Calculated properties

N on P's site next to a vacancy of In in zinc-blende InP (F-43m) was studied in HSE06 (remark: N_P–v_In can rearrange into a lower defect), where its metastable transition level above valence band (-1/-2) equals 0.67 eV and its metastable transition level below conduction band (-1/-2) equals 0.68 eV.

Within r2SCAN, a randomly mixed alloy of La3Ir0.25Sb0.75O7 (Cmcm) is found to have a mean nearest neighbour distances (Ir–O) of 1.99 Å and a mean nearest neighbour distances (Sb–O) of 2.00 Å.

Within r2SCAN, the (101) surface of BaRuRhGe2 (I-4m2) (ending in half a plane of Ba over Ru and, on the other side, ending in half a plane of Ba over Rh) is found to have a mean surface energy of 1.46 J/m² and a mean tensile surface stress averaged over directions of 0.8 N/m.

Fluorine in an interstitial position adjacent to tin incorporated on the hafnium sublattice (F(i)–Sn(Hf)) in monoclinic HfO2 was studied in r2SCAN (remark: Sn_Hf–F_i can rearrange into a lower defect), where its metastable transition level above valence band (-1/-2) equals 4.04 eV and its metastable transition level above valence band (-2/-3) equals 3.52 eV.

The (01-12) surface of PdRhO2 (R-3m) (ending in O over PdRh) was studied in r2SCAN, where its tensile surface stress averaged over directions equals 1.2 N/m.

Hf2SbSe6 (C2/m) was studied in r²SCAN+rVV10, where its exfoliation energy equals 16.9 meV/Å², its exfoliation energy equals 71 meV/atom, its exfoliation energy from a better stacking equals 18.5 meV/Å², its layer states at Fermi level equals 0.19 per eV per atom and its layer work function equals 5.76 eV.

Within r²SCAN with HSE06 band edges, an oxygen self-interstitial (O(i)) in KTlO2 (R-3m) (optimal growth conditions for forming the defect) is found to have a formation energy with Fermi level in mid gap of 2.50 eV.

Within r2SCAN, the (100) surface of Ta (P-421m) (ending in Ta over 2 Ta) is found to have a tensile surface stress averaged over directions of 3.1 N/m.

Ho2Ni2Pb(010) surface (Cmmm) (terminated by half a layer of Pb over Ho) was studied in r2SCAN, where its work function equals 4.58 eV.

The (10-10) surface of CaAl2Ge2 (P-3m1) (ending in AlGe over AlGe) was studied in r2SCAN, where its work function equals 5.15 eV.

Within r2SCAN, a neutral La vacancy in LaZnSbO (P4/nmm) (La-rich) is found to have a unrelaxed formation energy of 8.35 eV.

Mn(110) surface (P4132) (terminated by 2 Mn over Mn and, on the other side, terminated by Mn over 2 Mn) was studied in r2SCAN, where its mean surface energy equals 1.81 J/m² and its mean tensile surface stress averaged over directions equals 0.2 N/m.